Calculated properties

Formula  Space group  Theory  Result
Pa₂O₂Se₂S  R3̄m  r2SCAN+rVV10  electron density of states mass 1.1 m_e; effective density of conduction states at 300 K 3e+19 per cm³; distance to the next conduction band 0.46 eV; hole mass 0.84 m_e; hole density of states mass 1.6 m_e; effective density of valence states at 300 K 5.2e+19 per cm³
TcO(SO₄)  C2/c  r2SCAN  electron density of states mass 6.5 m_e; effective density of conduction states at 300 K 4.2e+20 per cm³; distance to the next conduction band of its spin 0.00 eV; distance to the conduction bottom of the other spin 0.61 eV; hole mass 1.7 m_e; hole density of states mass 3.0 m_e